Calculated properties

gaseous YI⁻ (anion of: yttrium monoiodide) was studied in ωB97M-V//ωB97X-D3(BJ), where its ground-state spin multiplicity equals 2. Within ωB97M-V//ωB97X-D3(BJ), gaseous CoO(OH) (name: hydroxooxocobalt) is found to have a ground-state spin multiplicity of 5. Within ωB97M-V//ωB97X-D3(BJ), gaseous IrBr4⁺ (cation of: iridium tetrabromide) is found to have a ground-state spin multiplicity of 1. gaseous Mn(CO)4 was studied in ωB97M-V//PBE0-D3(BJ) (remark: a ground state's spin is unsure), where its ground-state spin multiplicity equals 2.